Computed values

crystal & space group & system & method & result \\
\hline
CO & Pnma & pressurized to 0.5 GPa & HLE17 & calculated smallest direct gap 6.647 eV \\
CsKCu2C4 & P4/mmm & - & HSE06 hybrid DFT & lattice constant a 4.633 Å; lattice constant c 19.82 Å; density 2.710 g/cm³; mean distance to the nearest neighbour 1.918 Å; shortest distance from Cs to its first shell of neighbours 3.334 Å; longest distance from Cs to its first shell of neighbours 3.335 Å \\